Simulation summary

Within r2SCAN, the Ti_Ni^{0} defect in In2Cu2Ni2TiHf [P-4m2] (32-site supercell) is found to have a density of states within about 0.4 eV of the Fermi energy of 0.459 states/eV per atom, a spin polarization near the Fermi level of -2.59 %, a total spin magnetic moment of the cell of 3.513 Bohr magnetons and a highest spin moment of any atom of 1.473 Bohr magnetons. The W_Nb defect in intermetallic NbAu2 [P6/mmm] (site fraction 1/9) was studied in OFR2, where its density of states within about 0.4 eV of the Fermi energy equals 0.443 states/eV per atom.